SnAu (P2_1/m)
functional: r²SCAN
percentage lattice strain Δa/a at 1% volume dilatation: 0.08
percentage b-axis strain at 1% volumetric strain: 0.64
axial strain ε_c (%) at a volume strain of 1%: 0.19

RuIr3O8 (Immm)
functional: r²SCAN
percentage lattice strain Δa/a at 1% volume dilatation: 0.18
percentage b-axis strain at 1% volumetric strain: 0.40
axial strain ε_c (%) at a volume strain of 1%: 0.42

Ba4BiO6 (R-3c)
functional: r²SCAN
percentage lattice strain Δa/a at 1% volume dilatation: 0.39
axial strain ε_c (%) at a volume strain of 1%: 0.21

PdY3 (Pnma)
functional: r²SCAN
percentage lattice strain Δa/a at 1% volume dilatation: 0.29
percentage b-axis strain at 1% volumetric strain: 0.45
axial strain ε_c (%) at a volume strain of 1%: 0.26

BaZrB2O6 (R-3c)
functional: r²SCAN
percentage lattice strain Δa/a at 1% volume dilatation: 0.10
axial strain ε_c (%) at a volume strain of 1%: 0.80

CrMnF5 (C2/c)
functional: r2SCAN+U
percentage lattice strain Δa/a at 1% volume dilatation: 0.30
percentage b-axis strain at 1% volumetric strain: 0.41
axial strain ε_c (%) at a volume strain of 1%: 0.32

1H-AlCaSi
functional: r²SCAN
percentage lattice strain Δa/a at 1% volume dilatation: 0.20
axial strain ε_c (%) at a volume strain of 1%: 0.60

Al2Zn2Pr (I4/mmm)
functional: r²SCAN
percentage lattice strain Δa/a at 1% volume dilatation: 0.35
axial strain ε_c (%) at a volume strain of 1%: 0.30

GeTe2O6 (P2_1/c)
functional: r²SCAN
percentage lattice strain Δa/a at 1% volume dilatation: 0.14
percentage b-axis strain at 1% volumetric strain: 0.50
axial strain ε_c (%) at a volume strain of 1%: 0.36

W2B (I4/mcm)
functional: r²SCAN
percentage lattice strain Δa/a at 1% volume dilatation: 0.34
axial strain ε_c (%) at a volume strain of 1%: 0.32

Zn2Ca (Imma)
functional: r²SCAN
percentage lattice strain Δa/a at 1% volume dilatation: 0.26
percentage b-axis strain at 1% volumetric strain: 0.34
axial strain ε_c (%) at a volume strain of 1%: 0.40

Be2PN3 (Cmc2_1)
functional: r²SCAN
percentage lattice strain Δa/a at 1% volume dilatation: 0.35
percentage b-axis strain at 1% volumetric strain: 0.34
axial strain ε_c (%) at a volume strain of 1%: 0.31